{"compound": "Mg2GaO2(BO3)", "space_group": "Pbam", "method": "r2SCAN+SOC", "valence-band spin splitting Δ_v [meV]": 0.00, "spin-splitting parameter α of the valence band [eV Å]": 0.00, "spin-splitting energy ΔE (CB) [meV]": 0.00, "conduction band spin splitting parameter α_c [eV Å]": 0.00}
{"compound": "Ti₃V₃Ge₅", "space_group": "C2/m", "method": "DFT-r2SCAN", "per-atom electron population of the occupied Ti(3d) states": 3.0, "DOS-weighted average of E − E_F over occupied Ti 3d states [eV]": -1.92, "per-atom electron population of the occupied V(3d) states": 4.0, "DOS-weighted average of E − E_F over occupied V 3d states [eV]": -1.89, "per-atom electron population of the occupied Ge(4s) states": 1.4, "DOS-weighted average of E − E_F over occupied Ge 4s states [eV]": -9.35}
{"compound": "Nb₃V₂W₄", "space_group": "P-3m1", "method": "DFT-r2SCAN", "unscreened Drude plasma frequency ħω_p [eV]": 6.23, "lowest of the three principal unscreened plasma energies [eV]": 5.88, "first (lowest) plasmon energy [eV]": 14.97, "−ε_1/ε_2 at 633 nm": 0.10, "fraction of incident sunlight absorbed by an opaque specimen [%]": 33, "daylight transmission at 10 nm thickness [%]": 17}
{"compound": "Ba₉Zn₄N", "space_group": "I4/m", "method": "DFT-r2SCAN", "average Bader volume of Ba [Å³]": 36.6, "average Bader volume of Zn [Å³]": 49.4, "average Bader volume of N [Å³]": 19.6}
{"compound": "Nd₇O₅(SeO₃)₄Cl₃", "space_group": "P-1", "method": "r2SCAN shifted to the HSE06 gap", "refractive index n (λ → ∞)": 1.90, "high-frequency relative permittivity": 3.62, "n(589 nm)": 1.94, "birefringence in the long-wavelength limit": 0.083, "birefringence at 589 nm": 0.089, "Abbe number (ν_d)": 40}
{"compound": "C₉H₁₈F₃O₃STe₂", "space_group": "P-1", "method": "r2SCAN+rVV10", "per-atom electron population of the occupied F(2p) states": 5.1, "occupied F 2p band center relative to the valence band maximum [eV]": -6.86}
{"compound": "Sr₃DyRhO₆", "space_group": "R-3c", "method": "DFT-r2SCAN", "n-type DOS effective mass [mₑ]": 13, "conduction band effective density of states N_c at 300 K [cm^-3]": 1.2e+21, "ΔE to next CB [eV]": 0.00, "effective mass (holes) [mₑ]": 5.0, "effective hole mass for density of states calculations [mₑ]": 9.6, "effective density of states for holes at T = 300 K [cm^-3]": 7.4e+20}
{"compound": "CaPbMnBr₆", "space_group": "P-31c", "method": "r2SCAN+U+rVV10", "size of the spin moment per manganese atom with spin-orbit interaction included [μB]": 4.56}
{"compound": "LaAg₂TeO₆", "space_group": "P2₁/c", "method": "DFT-r2SCAN", "relative change in magnetic moment per unit volumetric strain, (dM/M)/(dV/V)": 0.29, "bulk modulus B [GPa]": 117}
{"compound": "LaAu", "space_group": "Pnma", "method": "DFT-r2SCAN", "C11 [GPa]": 87.5, "C12 [GPa]": 53.4, "C13 [GPa]": 63.1, "C22 [GPa]": 101, "C23 [GPa]": 64.7, "C33 [GPa]": 96.7}
{"compound": "Ag3ThI8", "space_group": "R-3m", "method": "r2SCAN+rVV10", "magnetisation μ_0M [T]": 0.026, "P(E_F) [%]": -58}
{"compound": "Li₅PtO₄", "space_group": "P-1", "method": "DFT-r2SCAN", "effective electron mass at 13° to the ab-plane normal [mₑ]": 14, "electron effective mass m* along a direction tilted 16° from the reciprocal axis b* [mₑ]": 18, "electron m* at 19° relative to the a axis [mₑ]": 32}